When the reaction Hf(NMe2)4 → C8H23HfN4* + H* (by C-H scission; Hf(NMe2)4 = tetrakis(dimethylamido)hafnium) at a full inhibitor layer of (diethylamino)trimethylsilane (bound by SiMe3(NEt2) → SiC7H18N* + ½ H2; 2.0 per nm²), less one molecule per cell, on clean W(110) surface (cell footprint 1.48 nm²) is calculated with r2SCAN+rVV10 (remark: an unconfirmed saddle), the transition-state Bader charge of the reacting W atom is 0.20 e, the transition-state Bader charge of the reacting C atom is 0.10 e and the transition-state Bader charge of the reacting H atom is -0.17 e.